DFT results

Crystal	Space group	System	Theory	Remark	Surface formation energy [J m-2]
In2GaAlP4	P3m1	(11-20) facet, 10.1 Å thick film	PBEsol	doubtful: it includes the strain energy of another functional's geometry	0.7
CeRuPO	P4/nmm	(100) facet, 7.9 Å thick film	PBEsol	-	1.8
NbWO4	P-42_1m	(100) facet, 4.9 Å thick film	PBE	doubtful: it includes the strain energy of another functional's geometry	1.4
HfWN2	P-6m2	(11-20) facet, 5.5 Å thick film	PET-OMAD-S (machine-learned potential)	-	1.1
Pb2SnSeTe2	P-3m1	(10-10) surface, 3.9 Å film	r2SCAN+rVV10	-	0.6
SnSiO4	Pmn2_1	(100) facet, 4.5 Å thick film	RPBE	doubtful: it includes the strain energy of another functional's geometry	1.2
WMoSi4	Cmmm	(010) facet, 3.9 Å thick film	r2SCAN+rVV10	doubtful: it includes the strain energy of another functional's geometry	2.8
TiTaSi4	F222	(110) facet, 6.3 Å thick film	PBEsol	doubtful: it includes the strain energy of another functional's geometry	2.8